Simulation summary

- Ba₆As₃N (#148): r2SCAN + spin-orbit coupling valence spin splitting 0.00 meV, valence spin splitting coefficient α 0.00 eV Å, conduction spin splitting 0.00 meV, conduction spin splitting coefficient α 0.00 eV Å
- As₂S₃O₁₂ (#14): r2SCAN + spin-orbit coupling valence spin splitting 0.00 meV, valence spin splitting coefficient α 0.00 eV Å, conduction spin splitting 0.00 meV, conduction spin splitting coefficient α 0.00 eV Å
- Au₄KRb₂Cs (#166): r2SCAN + spin-orbit coupling valence spin splitting 0.00 meV, valence spin splitting coefficient α 0.00 eV Å, conduction spin splitting 0.00 meV, conduction spin splitting coefficient α 0.00 eV Å
- Ga₂MgO₄ (#160): r2SCAN + spin-orbit coupling valence spin splitting 0.00 meV, conduction spin splitting 0.00 meV
- RbLi₂I₃O₉ (#14): r2SCAN + spin-orbit coupling valence spin splitting 0.00 meV, valence spin splitting coefficient α 0.00 eV Å, conduction spin splitting 0.00 meV, conduction spin splitting coefficient α 0.00 eV Å
- TiAg₃F₇ (#160): r2SCAN + spin-orbit coupling valence spin splitting 4 meV, conduction spin splitting 0.00 meV
- C14H15FeNO2 (P21): r2SCAN + spin-orbit coupling valence spin splitting 0.00 meV, conduction spin splitting 0.00 meV
- BaKPO₄ (#62): r2SCAN + spin-orbit coupling valence spin splitting 0.00 meV, valence spin splitting coefficient α 0.00 eV Å, conduction spin splitting 0.00 meV, conduction spin splitting coefficient α 0.00 eV Å
- C₁₅H₁₂Cl₂N₂ (#2): r2SCAN + spin-orbit coupling valence spin splitting 0.00 meV, valence spin splitting coefficient α 0.00 eV Å, conduction spin splitting 0.00 meV, conduction spin splitting coefficient α 0.00 eV Å
- C₁₅H₁₂S₈ (#14): r2SCAN + spin-orbit coupling valence spin splitting 0.00 meV, valence spin splitting coefficient α 0.00 eV Å, conduction spin splitting 0.00 meV, conduction spin splitting coefficient α 0.00 eV Å
- Tl2CeCu2Se4 (C2/m): r2SCAN + spin-orbit coupling valence spin splitting 0.00 meV, valence spin splitting coefficient α 0.00 eV Å, conduction spin splitting 0.00 meV, conduction spin splitting coefficient α 0.00 eV Å
- Sn₂GaCsF₈ (#2): r2SCAN + spin-orbit coupling valence spin splitting 0.00 meV, valence spin splitting coefficient α 0.00 eV Å, conduction spin splitting 0.00 meV, conduction spin splitting coefficient α 0.00 eV Å
- FrGeCl3 (R3m): r2SCAN + spin-orbit coupling valence spin splitting 3 meV, valence spin splitting coefficient α 0.21 eV Å, conduction split off energy 0.15 eV, conduction spin splitting 42 meV, conduction spin splitting coefficient α 0.68 eV Å
- Mg₂SrO₃ (#71): r2SCAN + spin-orbit coupling valence spin splitting 0.00 meV, valence spin splitting coefficient α 0.00 eV Å, conduction spin splitting 0.00 meV, conduction spin splitting coefficient α 0.00 eV Å
- SiO₂ (#14): r2SCAN + spin-orbit coupling valence spin splitting 0.00 meV, valence spin splitting coefficient α 0.00 eV Å, conduction spin splitting 0.00 meV, conduction spin splitting coefficient α 0.00 eV Å
- C₂₂H₂₈MgN₂O₁₀ (#2): r2SCAN + spin-orbit coupling valence spin splitting 0.00 meV, valence spin splitting coefficient α 0.00 eV Å, conduction spin splitting 0.00 meV, conduction spin splitting coefficient α 0.00 eV Å
- MgCeCl₆ (#12): r2SCAN + spin-orbit coupling valence spin splitting 0.00 meV, valence spin splitting coefficient α 0.00 eV Å, conduction spin splitting 0.00 meV, conduction spin splitting coefficient α 0.00 eV Å
- FrNa2NbSe4 (I-42m): r2SCAN + spin-orbit coupling valence spin splitting 6 meV, conduction spin splitting 0.00 meV
- LaKS₄ (#125): r2SCAN + spin-orbit coupling valence spin splitting 0.00 meV, valence spin splitting coefficient α 0.00 eV Å, conduction spin splitting 0.00 meV, conduction spin splitting coefficient α 0.00 eV Å
- TaInTl₂Cl₈ (#10): r2SCAN + spin-orbit coupling valence spin splitting 0.00 meV, valence spin splitting coefficient α 0.00 eV Å, conduction spin splitting 0.00 meV, conduction spin splitting coefficient α 0.00 eV Å
- C₁₀H₁₃BiCl₂O₂ (#2): r2SCAN + spin-orbit coupling valence spin splitting 0.00 meV, valence spin splitting coefficient α 0.00 eV Å, conduction spin splitting 0.00 meV, conduction spin splitting coefficient α 0.00 eV Å
- Au2GaAlSe4 (I-4): r2SCAN + spin-orbit coupling valence spin splitting 0.00 meV, valence spin splitting coefficient α 0.06 eV Å, conduction spin splitting 5 meV, conduction spin splitting coefficient α 0.62 eV Å
- Pb₂SiSe₄ (#14): r2SCAN + spin-orbit coupling valence spin splitting 0.00 meV, valence spin splitting coefficient α 0.00 eV Å, conduction spin splitting 0.00 meV, conduction spin splitting coefficient α 0.00 eV Å
- TiSc₂Li₂S₆ (#12): r2SCAN + spin-orbit coupling valence spin splitting 0.00 meV, valence spin splitting coefficient α 0.00 eV Å, conduction spin splitting 0.00 meV, conduction spin splitting coefficient α 0.00 eV Å